DFT results

rev-vdW-DF2 gives As2SSe2 in R-3m (-1.2% uniaxial strain along [11-20]) a mean electron mass of 0.12 electron masses. r²SCAN+rVV10 predicts that BiNbO4 in Cmc21 (remark: doubtful) has a mean electron mass of 0.96 electron masses. r²SCAN predicts that CaCu2Se2 in P-3m1 has a mean electron mass of 0.15 electron masses. r²SCAN predicts that Ga3Al5Sb7As in R3m has a mean electron mass of 0.08 electron masses. GGA-PBEsol predicts that Ba2LaTaO6 in R-3 (-0.75% uniaxial strain along [1-100]) (remark: doubtful) has a mean electron mass of 0.74 electron masses. GGA-PBEsol predicts that Sn3SiO8 in C222 has a mean electron mass of 0.26 electron masses. GGA-PBEsol predicts that K4LiCuAsBi in Cm has a mean electron mass of 0.18 electron masses. rVV10 predicts that CS2 in P42/mnm has a mean electron mass of 1.04 electron masses. SOGGA predicts that SnSe in P21/m (remark: doubtful) has a mean electron mass of 0.11 electron masses. r²SCAN predicts that In2S3 in R-3c (-0.5% uniaxial strain along [11-20]) has a mean electron mass of 0.10 electron masses. GLLB-SC gives Cd2HgS2Se in Imm2 a mean electron mass of 0.09 electron masses. SCAN gives KSnAs in P63mc a mean electron mass of 0.10 electron masses. vdW-DF-C09 predicts that TaIrCuIn in F-43m (remark: doubtful: the gap is so narrow that the bands may be inverted) has a mean electron mass of 1.15 electron masses. GLLB-SC gives KMg4PAs2 in P4/mmm (remark: doubtful) a mean electron mass of 0.40 electron masses. LDA gives SeOF2 in Pca21 (remark: doubtful) a mean electron mass of 0.72 electron masses. r²SCAN gives K2SnAs2 in Ibam (-1.6% uniaxial strain along [010]) (remark: doubtful) a mean electron mass of 0.19 electron masses. TASK gives C8H12O4 in P-1 (at 4 GPa) (remark: doubtful) a mean electron mass of 3.26 electron masses. HISS predicts that Ca4SbBr5 in C2/m (+3% uniaxial strain along [010], other dimensions held) has a mean electron mass of 0.50 electron masses. mTASK predicts that Pb5SSe4 in I4/m has a mean electron mass of 0.18 electron masses. r²SCAN gives InAlWO6 in P-31c (-1.2% biaxial strain in the (11-20) plane) a mean electron mass of 1.08 electron masses. WC predicts that HgZn5S5Se in P3m1 has a mean electron mass of 0.13 electron masses. LDA predicts that ZnInSbTe in R3m (remark: doubtful: the gap is so narrow that the bands may be inverted) has a mean electron mass of 0.03 electron masses. AM05 predicts that CaInI3 in R3m has a mean electron mass of 0.73 electron masses. OFR2 predicts that Sr2AlBiO6 in I4/m has a mean electron mass of 0.38 electron masses.